rev-vdW-DF2 run on reaction CH2CCH* + O* → CH2CC* + OH* on the Mo(111) surface (remark: not checked against measurements) finished: reaction energy relative to isolated adsorbed species, without coadsorbate interactions = 0.28 eV
optB88-vdW//rev-vdW-DF2 run on the reaction NHN* → NH* + N* on Ru(0001) (remark: not checked against measurements) finished: reaction energy relative to isolated adsorbed species, without coadsorbate interactions = -2.28 eV
optB88-vdW//r2SCAN+rVV10 run on amorphous SiO2 with 4.1 OH per nm², reaction [C2H3O2]* + MoOCl4 → Cl* + [C2H3O2]MoOCl3 at a full inhibitor layer of acetic acid (bound by AcOH + OH* → C2H3O2* + H2O; 3.4 per nm²), less one molecule per cell,, 1.45 nm² cell (remark: not checked against measurements; one patch of a glass that a learned potential made; the slab has a lower form) finished: adsorbed-product state energy with respect to the isolated reactants = -0.80 eV, net reaction energy with reactants and products at infinite separation = 0.23 eV
optB88-vdW//rev-vdW-DF2 run on the reaction cyclo[CH(SiH2)CHCHCHCH]* → cyclo[CH(SiH)CHCHCHCH]* + H* on Si-terminated NbSi2(10-12) (remark: not checked against measurements) finished: reaction energy relative to isolated adsorbed species, without coadsorbate interactions = 0.08 eV
r2SCAN+rVV10//rev-vdW-DF2 run on SiCl2F2* → SiCl2F* + F* on Ni/Si-terminated NiSi(111) (remark: not checked against measurements) finished: reaction energy relative to isolated adsorbed species, without coadsorbate interactions = -1.32 eV
r2SCAN+rVV10 run on c(4×4)β reconstruction of clean GaAs(001), reaction PH3(g) → PH2* + H* (dissociative adsorption) at the two atoms of one dimer (bare As and bare As), at the center dimer of a dimer block, 1.28 nm² supercell (remark: not checked against measurements; other bonds change too) finished: energy of reaction, from isolated reactants to product = 1.07 eV
RPBE//rev-vdW-DF2 run on the reaction Al(CH3CH(CH2)CH3)3Cl* → Al(CH3CH(CH2)CH3)2Cl* + CH3CH(CH2)CH3* on Al-terminated θ-CuAl2(001) (remark: this method puts whole depositions too far uphill) finished: reaction energy relative to isolated adsorbed species, without coadsorbate interactions = -0.50 eV
RPBE//rev-vdW-DF2 run on the reaction CH2OH* → CH2* + OH* on Si-terminated PtSi(011) (axes b < a < c) (remark: not checked against measurements) finished: reaction energy relative to isolated adsorbed species, without coadsorbate interactions = -0.94 eV
rev-vdW-DF2//r2SCAN+rVV10 run on amorphous Al2O3 surface with an OH density of 7.2 nm⁻², reaction O-H* + ZnEt2 → O-ZnEt* + C2H6 (ZnEt2 = diethylzinc), cell footprint 1.11 nm² (remark: not checked against measurements; one patch of a glass that a learned potential made; the slab has a lower form) finished: adsorbed-product state energy with respect to the isolated reactants = -1.99 eV, net reaction energy with reactants and products at infinite separation = -1.79 eV, reaction energy for desorption of the gaseous product = 0.20 eV
optB88-vdW//rev-vdW-DF2 run on Al(CH3)Cl2* → Al(CH3)Cl* + Cl* on Al/Sc-terminated Al3Sc(111) (remark: this method puts whole depositions too far uphill) finished: reaction energy relative to isolated adsorbed species, without coadsorbate interactions = -0.20 eV
rev-vdW-DF2 run on the reaction Zn(C2H5)F* → ZnF* + C2H5* on W(110) (remark: this method puts whole depositions too far uphill; an adsorbate has partly split) finished: reaction energy relative to isolated adsorbed species, without coadsorbate interactions = -0.63 eV
optB88-vdW//r2SCAN+rVV10 run on TiN (100), bare, reaction TiCl4 → TiCl3* + Cl*, cell footprint 1.16 nm² (remark: not checked against measurements; the path was followed in a higher electronic state) finished: adsorbed-product state energy with respect to the isolated reactants = -2.97 eV
r2SCAN+rVV10 run on Si(100)-(2×1):H with one H per dimer atom, reaction [C4H9O3P]H* + Ru(EtCp)2 → [C4H9O3P]Ru(EtCp)* + EtCpH (Ru(EtCp)2 = bis(ethylcyclopentadienyl)ruthenium) at a full inhibitor layer of butylphosphonic acid (bound by BuPO3H2 + H* → PC4H10O3* + H2; 5.1 per nm²), less one molecule per cell,, cell footprint 1.18 nm² (remark: not checked against measurements) finished: adsorbed-product state energy with respect to the isolated reactants = 1.74 eV, net reaction energy with reactants and products at infinite separation = 2.90 eV
rev-vdW-DF2 run on RuH2(PF3)2* dissociation to RuH2(PF3)* + PF3* on RuAl(100)-Al (remark: this method puts whole depositions too far uphill; an adsorbate has partly split) finished: reaction energy relative to isolated adsorbed species, without coadsorbate interactions = 0.22 eV
rev-vdW-DF2 run on *CCCHCHCHO → *CHCHCHCC + *O over Cu(111) (remark: not checked against measurements) finished: reaction energy relative to isolated adsorbed species, without coadsorbate interactions = 0.59 eV
RPBE//rev-vdW-DF2 run on reaction Al(acac)(CH3)* → Al(CH3)* + acac* on Ni(111), acac: acetylacetonate (remark: this method puts whole depositions too far uphill) finished: reaction energy relative to isolated adsorbed species, without coadsorbate interactions = 0.83 eV
optB88-vdW//rev-vdW-DF2 run on hydrogen abstraction from CH3OH* by acac*, yielding CH3O* and Hacac*, on Rh(211), Hacac: acetylacetone (enol), acac: acetylacetonate (remark: not checked against measurements) finished: reaction energy relative to isolated adsorbed species, without coadsorbate interactions = -0.23 eV
optB88-vdW//rev-vdW-DF2 run on the reaction Al(C2H5)F2* → Al(C2H5)F* + F* on Al/Ir-terminated IrAl(110) (remark: this method puts whole depositions too far uphill) finished: reaction energy relative to isolated adsorbed species, without coadsorbate interactions = 0.70 eV
r2SCAN+rVV10//rev-vdW-DF2 run on reaction Rh(Me-amd)* + H* → Rh* + HMe-amd* on Al/Rh-terminated RhAl(110), HMe-amd: N,N'-dimethylacetamidine, Me-amd: N,N'-dimethylacetamidinate (remark: this method puts whole depositions too far uphill) finished: reaction energy relative to isolated adsorbed species, without coadsorbate interactions = 0.50 eV
rev-vdW-DF2 run on *Ir(CH2CHCH2)3 → *Ir(CH2CHCH2)2(CH2CHCH) + *H over Ir(111) (remark: this method puts whole depositions too far uphill) finished: reaction energy relative to isolated adsorbed species, without coadsorbate interactions = -2.76 eV
r2SCAN+rVV10//rev-vdW-DF2 run on *CH2N → *HCN + *H over Co(0001) (remark: not checked against measurements) finished: reaction energy relative to isolated adsorbed species, without coadsorbate interactions = -0.38 eV
RPBE//rev-vdW-DF2 run on CH3NH* → CH3* + NH* on Si-terminated tetragonal WSi2(112) (remark: not checked against measurements) finished: reaction energy relative to isolated adsorbed species, without coadsorbate interactions = -0.61 eV
optB88-vdW//rev-vdW-DF2 run on surface decomposition of Al(CH3)ClI* to Al(CH3)I* + Cl* on the Al termination of Al3Ti(110) (remark: this method puts whole depositions too far uphill) finished: reaction energy relative to isolated adsorbed species, without coadsorbate interactions = 0.20 eV
optB88-vdW//rev-vdW-DF2 run on the reaction Mo((CH3)3CN)(N(CH3)2)2* → Mo(N(CH3)2)2* + (CH3)3CN* on Mo/N-terminated β-Mo2N(001) (remark: this method puts whole depositions too far uphill) finished: reaction energy relative to isolated adsorbed species, without coadsorbate interactions = -0.07 eV